Within DD-RSH-CAM, K on Ge's site in rutile GeO2 in P42/mnm is found to have a minimum K–O interatomic distance in charge state +3 of 2.25 Å, a distance of the K atom from the lattice site, charge +3 of 0.94 Å, a minimum K–O interatomic distance in charge state +2 of 2.25 Å, a distance of the K atom from the lattice site, charge +2 of 0.88 Å, a minimum K–O interatomic distance in charge state -1 of 2.15 Å and a distance of the K atom from the lattice site, charge -1 of 0.42 Å.
A potassium dopant on a lead site (K(Pb)) in O₆Pb₂TiZr in R3m, rhombohedral (at the 3a Wyckoff position with 9 O nearest neighbours, average distance 2.77 Å) was studied in DD-RSH-CAM (remark: this charge state isn't settled), where its minimum K–O interatomic distance in charge state +3 equals 2.68 Å, its distance of the K atom from the lattice site, charge +3 equals 0.42 Å, its minimum K–O interatomic distance in charge state -1 equals 2.81 Å and its distance of the K atom from the lattice site, charge -1 equals 0.38 Å.
A K-on-Ti substitution in tetragonal lead titanium oxide was studied in DD-RSH-CAM (remark: this charge state isn't settled), where its minimum K–O interatomic distance in charge state -1 equals 2.38 Å, its distance of the K atom from the lattice site, charge -1 equals 0.34 Å, its minimum K–O interatomic distance in charge state -3 equals 2.31 Å and its distance of the K atom from the lattice site, charge -3 equals 0.27 Å.
Within HSE, K on Zr's site in HfZrO4 in P21 (an ordered alloy) is found to have a minimum K–O interatomic distance in charge state -2 of 2.32 Å, a distance of the K atom from the lattice site, charge -2 of 0.17 Å, a minimum K–O interatomic distance in charge state -3 of 2.29 Å and a distance of the K atom from the lattice site, charge -3 of 0.09 Å.